First-principles data

| compound | space group | system | functional | remark | result |
|---|---|---|---|---|---|
| twofold-coordinated N with a dangling bond (bonded to two Si) near Si3N4/GaN interfaces on polar GaN faces | - | 4.8 Å into the amorphous Si3N4 from interface 2, the N face, (000-1), of GaN against Si3N4, total charge 0, reaction: N• + H2 → N-H + H | r²SCAN + transition-state theory with a kT/h prefactor | one path at one site in one model; not checked against measurements | log10 of the backward rate constant in s⁻¹, including ZPE correction, at 125 °C 7.6; log10 of the backward rate constant in s⁻¹, including ZPE correction, at 400 °C 10.0 |
| zinc blende GeSi | - | K replacing Si (KSi), dopant-favourable growth limit, (Δμ_K, Δμ_Si) = (-0.58, 0) eV with respect to the elements | r²SCAN with HSE06 band edges | not converged with the cell's size; not checked against measurements | formation energy in the +1 charge state with the Fermi level at the valence band maximum 4.11 eV; formation energy in the 0 charge state with the Fermi level at the valence band maximum 4.51 eV; formation energy in the -1 charge state with the Fermi level at the valence band maximum 5.26 eV; formation energy (E_F = E_g/2) 4.51 eV |
| pristine TiN(100) | - | reaction Et2S → C4H9S* + H* (by C-H scission, on the surface's metal atoms; Et2S = diethyl sulfide), supercell area of 1.16 nm² | r²SCAN+rVV10 | not checked against measurements | E(adsorbed products) − E(separated reactants) -0.63 eV |
| (103) twin in MnP-type NiSi | - | - | DFT (r2SCAN) | not checked against measurements; a lower structure may exist; the cut leaves faces that lie above the crystal's plain ones | W_sep 3.76 J m-2 |
| wurtzite AlN with substitutional Zn on 12.5% of cations, charge-compensated by N vacancies on 4.17% of the N sublattice | - | zero stress, one Al42Zn6N46 SQS supercell, best unconstrained minimum-energy path found for switching 48 f.u. | r²SCAN+rVV10 | not checked against measurements | transition-state energy for polarization switching, relative to the initial polar state 78.5 meV per formula unit |
| P at the Σ3 (112) symmetric tilt boundary with a [1-10] tilt axis in fcc rhodium | - | at interstitial sites, 2.83 atoms nm⁻² of solute | DFT (r2SCAN) | - | d_min(P-Rh) 2.20 Å; Bader charge on the phosphorus solute 0.20 e; Δδ_n (normal expansion, relative to clean GB) 0.30 Å |
| β-Ga2O3 | C2/m | Ag on Ga's site, on the Ga site with 6 O neighbours at a mean 2.00 Å, net spin 1 μB at charge +1 and 2 μB at charge 0 | HISS + one-dimensional multiphonon theory with HSE06 coupling | the host also self-traps holes; from an extrapolated curve; such values missed their lab check badly, and real capture can be far faster | direct multiphonon hole capture cross-section at 300 K, charge state 0 3.3e-15 cm² |
| a-In-Ga-O (cation ratio In:Ga = 1:1) | - | O atom (bonded to 2 In and 2 Ga; to 2 In and 1 Ga without the defect; 3.41 Å from the defect) at interstitial H (charge -1; as a hydroxyl; nearest metals In at 2.4 Å, In at 2.5 Å, Ga at 2.8 Å, In at 2.9 Å and In at 3.0 Å) | DFT (r2SCAN) | not checked against measurements; a learned potential made the glass; it may ionize in a larger cell; metals trap two of the electrons, and in HSE06 such forms are almost never as stable as charge +1; includes a lasting rearrangement of the glass; without the cell's charged background, about 0.2 eV higher per unit of positive charge; with the core hole its sign may differ | O 1s binding energy shift in the initial-state approximation, relative to the O mean in the pristine film -0.19 eV; initial-state chemical shift of the O 1s XPS binding energy from the same atom's defect-free value -0.01 eV |
| surface dissociation step SiH2I* + * → SiH2* + I* on Co/Si-terminated CoSi(100) | - | - | harmonic transition-state theory on rev-vdW-DF2 | this method missed its lab check on barriers; the saddle has no imaginary mode on a rigid slab | log10 of the forward rate constant in s⁻¹ at 200 °C 11.0; log10 of the forward rate constant in s⁻¹ at 300 °C 11.2; log10 of the forward rate constant in s⁻¹ at 400 °C 11.4; log₁₀(k_−1/s⁻¹), reverse step, per site with θ = 1 for each reacting adsorbate, T = 300 °C 12.8 |
| As2Se3 | C2/m | interstitial Cr | hybrid DFT (HSE06) | - | d_NN(Cr–Se) at q = +3 2.53 Å; d_NN(Cr–Se) at q = +2 2.58 Å; d_NN(Cr–As) at q = 0 2.46 Å |
| interstitial Zn in amorphous CaMgSi2O6 | - | charge +2, Fermi level at the gap centre, ⟨lowest-energy site⟩ averaged over the simulation cells | r²SCAN+rVV10 on r²SCAN geometries | not checked against measurements; a learned potential made the glass | formation energy in the Zn-rich limit (bulk Zn reference) -0.07 eV; solution energy with a gas-phase Zn atom as reference -1.76 eV |
| EI fragmentation TiCl3(OH) + e⁻ → [OH]⁺ + TiCl3 + 2e⁻ (gas phase) | - | - | CCSD(T)//ωB97X-D3(BJ) | not checked against measurements; some of this molecule's thresholds have a large triples correction | minimum energy thermochemically required for the reaction at 0 K 17.46 eV |